First-principles data

crystal & space group & functional & lattice constant a [Å] & lattice constant b [Å] & lattice constant c [Å] & density [g/cm³] & mean distance to the nearest neighbour [Å] & mean distance from Hg to its 4 nearest neighbours [Å] \\
\hline
monoclinic Cu$_2$HgGeSSe$_3$ & Cm & r²SCAN & 8.090 & 8.110 & 6.766 & 6.209 & 2.364 & 2.662 \\